Calculated properties

α-Al2O3, Cu on the Al site (CuAl), charge 0, spin 1, about C3 symmetry, nucleus: Al with 6 O at 1.86 to 1.97 Å, 2.64 Å from the atom with the most spin; PBEsol on HSE06 geometries; quadrupole coupling constant CQ(²⁷Al) 2.34 MHz; net spin within the atom's Voronoi cell -0.003 electrons
wurtzite AlN (space group No. 186), C-vacancy pair (CN–VAl), charge -1, spin 1/2, about Cs symmetry, nucleus: Al with 4 N at 1.86 to 1.89 Å, 1.89 Å from the atom with the most spin; DD-PBE0 on HSE06 geometries (remark: this charge is never the stable one); quadrupole coupling constant CQ(²⁷Al) -4.46 MHz; net spin within the atom's Voronoi cell 0.002 electrons